First-principles data

| Compound | System | Functional | HOMO energy [eV] | Lowest virtual orbital energy εL (possibly a diffuse state) [eV] | Continuum solvation energy [kJ/mol] | Magnitude of the dipole moment with the center of mass as origin [D] |
|---|---|---|---|---|---|---|
| [Fe(C3H4N2)2(OH)(H2O)3]2+ (solvent: water) | octahedral, sextet, ligand bound by 2 ring N, protonated at ring N ×2; ligand, in any protonation state: pyrazole | ωB97M-V/SMD//B3LYP-D4 with no outer waters | -9.904 | -1.563 | -773.1 | 8.88 |